* orthorhombic Nb₂TaC₃ in Immm, no. 71: r2SCAN+SOC electronic DOS in a window of about ±0.2 eV centered on the Fermi energy 0.323 states/eV per atom
* TiPt4Al3 in P4/mmm, on the lattice of TiRh4Al3: HSE06 electronic DOS in a window of about ±0.2 eV centered on the Fermi energy 0.365 states/eV per atom
* tetragonal CaOs₂As₂ in I4/mmm, no. 139: PBEsol elastic stiffness c33 149.2 GPa, elastic stiffness c44 44.51 GPa, polarization-averaged intraband plasma energy 3.565 eV, Drude plasma frequency for light polarized in the basal plane 3.136 eV, c-axis unscreened plasma energy 4.297 eV, (ρλ)_avg over directions 20.89 10⁻¹⁶ Ω m²
* Ta5Fe in P4/mmm, -2.4% biaxial strain in the (100) plane: LDA electronic DOS in a window of about ±0.2 eV centered on the Fermi energy 0.891 states/eV per atom, spin polarization near the Fermi level 1.41 %, maximum site-projected spin moment 0.259 μ_B